compound & symmetry & case & experiment & theory & remark & result \\
\hline
BaCoC2O6 & R-3m & spins alternating (0001) planes & - & DFT (PBEsol) & - & net moment 0.00 μB per atom \\
VMo4Sn & Cmmm & at 6 GPa & - & optB88-vdW & - & density of states within about 0.2 eV of the Fermi level 0.988 states/eV per atom \\
Mg2GdCu & I4/mmm, no. 139 & - & - & MACE-MPA-0 (machine-learned potential) & - & volume 21.5 Å³ per atom \\
tantalum disulphide & Fmm2, no. 42 & - & - & r²SCAN+D3(BJ) & - & density of states within about 0.2 eV of the Fermi level 0.753 states/eV per atom; mean Fermi velocity 2.682 10⁵ m/s \\
Cd2Pb3O8 & C2/m, no. 12 & - & - & DFT (PBEsol) & - & energy of formation -0.97 eV per atom \\
KScTe2 & R-3m, no. 166 & - & - & DFT (PBEsol) & without LO-TO splitting & top optical phonon 237 cm⁻¹ \\
Zn4TaNbO9 & P3c1, no. 158 & - & - & TPSS & doubtful: it includes the strain energy of another functional's geometry & energy of formation -2.04 eV per atom \\
IFCl2 & P-1, no. 2 & - & - & r²SCAN+D3(BJ) & - & mean electron mass 0.82 electron masses \\
Y7LuC3N & R3m, no. 160 & at 1.5 GPa & - & BEEF-vdW & - & density of states within about 0.4 eV of the Fermi level 0.762 states/eV per atom \\
La4PdO7 & C2/m & +1% uniaxial strain along [001], other dimensions held & - & HSE06 hybrid DFT & - & mean distance to the nearest neighbour 2.235 Å; shortest distance from Pd to its first shell of neighbours 2.023 Å; longest distance from Pd to its first shell of neighbours 2.030 Å \\
Sc4BiSe3 & Pmmm & +2.4% uniaxial strain along [010] & - & r2SCAN meta-GGA & - & longest distance from Bi to its first shell of neighbours 2.923 Å; mean transverse strain -0.301 % \\
Pt2GeSn & Pmmn, no. 59 & - & - & DFT-LDA & - & density of states within about 0.4 eV of the Fermi level 0.410 states/eV per atom \\
Mg3SnSe4 & I-42m, no. 121 & - & - & DFT (PBEsol) & - & calculated band gap 1.00 eV \\
Ir5Co7 & P3m1 & - & - & TM & not the ground state & calculated band gap 0.00 eV \\
CaLaIn4 & F-43m, no. 216 & - & - & MACE-MPA-0 (machine-learned potential) & - & longitudinal speed of sound in a polycrystal 3.189 km/s; transverse speed of sound in a polycrystal 1.770 km/s; elastic Debye temperature 194.0 K \\
C3H9ClPb & P21/m, no. 11 & - & - & r²SCAN+rVV10+SOC & - & energy of formation -0.17 eV per atom \\
Al5Cd & Pmma, no. 51 & - & - & PET-OMat-S (machine-learned potential) & - & lowest optical phonon at the zone centre (negative if imaginary) -25.54 cm⁻¹ \\
SrAu2Ga2 & P4/nmm & at 4 GPa & - & r2SCAN meta-GGA & - & lattice constant a 4.432 Å; lattice constant c 10.39 Å; density 10.11 g/cm³; mean distance to the nearest neighbour 2.719 Å; shortest distance from Au to its first shell of neighbours 2.524 Å; longest distance from Au to its first shell of neighbours 2.590 Å \\
C6H23N3NiO7Te & P-1 & - & - & rVV10 & - & mean electron mass 2.76 electron masses \\
chalcopyrite silver indium ditelluride & - & - & smallest direct gap = 1.12 eV (300 K, absorption) & HSE12 & - & calculated smallest direct gap 1.252 eV \\
PbSnZnS3 & I4mm, no. 107 & - & - & SevenNet-0 (machine-learned potential) & - & volume 23.7 Å³ per atom \\
RuCo4Ni3 & Pmmm, no. 47 & - & - & r2SCAN meta-GGA & - & density of states within about 0.2 eV of the Fermi level 0.842 states/eV per atom; spin polarisation near the Fermi level -52.46 %; largest spin moment on one atom 1.963 μB \\
Ag4Ge2S4TeSe & Cm, no. 8 & +2% biaxial strain in the (001) plane & - & CAM-B3LYP & - & calculated smallest direct gap 4.118 eV \\
BaNbAs2 & R-3m, no. 166 & - & - & HSE06 hybrid DFT & - & calculated band gap 0.00 eV \\